Computed values

Ir2AgZn9 (P4/mmm) was studied in r2SCAN, where its hyperbolic bandwidth equals 0.00 eV and its average interband contribution to Im(ε) in the 800–2500 nm range equals 50.